Calculated properties

crystal; space group; case; theory; remark; highest Γ-point phonon frequency [cm⁻¹]
AsBi2GaIn2; I-4m2; -; r2SCAN meta-GGA; without LO-TO splitting; 196
tetragonal PtS; -; -1.5% strain along the [100] axis, no transverse cell relaxation; CHGNet 0.3.0 (machine-learned potential); without LO-TO splitting; 256
Pt2AuIn; P4/mmm; -; HSE06 hybrid DFT; without LO-TO splitting; 169
BaSrCa2P2O; I4mm; -1% uniaxial strain along [001]; DFT (PBEsol); without LO-TO splitting; 381